DFT results

compound  system  functional  remark  axial ¹⁸⁷Re hyperfine coupling b (A∥ = a + 2b) [MHz]
β-gallia  Re replacing Ga, charge +3, spin 1/2, on the Ga site with 6 O at a mean 2.00 Å, about Cs symmetry, nucleus: Re with 6 O at 1.86 to 2.02 Å, part of the defect and with the most spin  PBEsol on HSE06 geometries  transition-metal guests' couplings missed their lab check; the orbital term is left out, and may be large  -224